{"compound": "amorphous Ga2O3", "system": "O atom (neighbours Ga at 1.87 Å (which has 4 O), Ga at 1.91 Å (4 O), Ga at 1.92 Å (3 O); 3.22 Å from the defect) at an O vacancy (charge 0; the missing O was bonded to 3 Ga; nearest metals Ga at 1.4 Å, Ga at 1.7 Å, Ga at 2.5 Å, Ga at 3.3 Å and Ga at 3.4 Å)", "method": "r²SCAN ΔSCF", "remark": "not checked against measurements; a learned potential made the glass", "core-level O 1s binding-energy shift (relative to its element's mean in the defect-free film) [eV]": 0.13}